According to HSE06 hybrid DFT, a neutral Fe-site vacancy (V_Fe) in FeSb2O6 (P42/mnm) (36-atom host supercell, chemical potentials taken from the elemental phases) (remark: doubtful: it includes the strain energy of another functional's geometry) has an E_f of 4.24 eV. At the DFT (PBEsol) level, a neutral Fe vacancy in BaLa2FeS5 (I4/mcm) (36-atom cell, from the pure elements) (remark: doubtful: it relaxed to a cell whose proportions differ from the given one's by over 8%) shows an E_f of 1.08 eV. At the MACE-MPA-0 (machine-learned potential) level, a neutral Pd-site vacancy (V_Pd) (site 1 of 4) in Cu3Pd7 (C2/m) (30-atom cell, Pd-rich growth conditions) shows an E_f of 1.25 eV. According to DFT (PBEsol), a neutral Sb-on-Mn antisite (next to 2 Mn, 3 Sb and 3 Sn) in Mn4SnSb3 (P-6m2) (32-atom cell, from the pure elements) has an E_f of 1.45 eV.